DFT results

Task: estimate the PBEsol on HSE06 geometries result for Cl on O's site next to interstitial F in monoclinic ZrO2 (P21/c) (charge +1, spin 1/2, on the O site with 3 Zr at a mean 2.09 Å, about C1 symmetry, nucleus: Zr with 7 O at 2.04 to 2.36 Å and 1 Cl at 2.92 Å, 2.18 Å from the atom with the most spin) (remark: this charge is never the stable one; the isotropic part is numerically unsure by about 3 MHz; the isotropic part lacks core polarization).
Answer: isotropic ⁹¹Zr hyperfine coupling a 4.56 MHz